First-principles data

amorphous Hf2Si2O5N2, reaction Hf-N + HCl → Hf-Cl + H-N of one molecule with one Hf-N bond, at one 2.12 Å bond picked for a low transition state, with the attacked Hf bonded to 3 O and 2 N, and the leaving N to 1 Si and 2 Hf at angles of 99° and 135° to the bond, with the molecule beside it, before it reacts / r2SCAN+rVV10 (remark: a learned potential made the glass) / net charge on the attacked Hf by Bader partitioning: 2.54 e / atoms-in-molecules (AIM) net charge of the leaving nitrogen: -1.93 e / atoms-in-molecules (AIM) net charge of the molecule's chlorine: -0.36 e / Bader charge q(H) of the transferred atom: 0.36 e